underdense amorphous InGaZnO4 of density 5.53 g/cm³, In atom (bonded to 5 O; 3.84 Å from the defect) at an O vacancy holding two H (charge 0; as two H on metals; the missing O was bonded to 2 In, 1 Ga and 1 Zn; nearest metals Ga at 1.7 Å, Zn at 2.1 Å, In at 2.5 Å, In at 2.8 Å and Ga at 2.9 Å) | LAK on r2SCAN geometries (remark: such values missed their lab check, which had only other elements; a learned potential made the glass) | QCC C_Q for In-115 321 MHz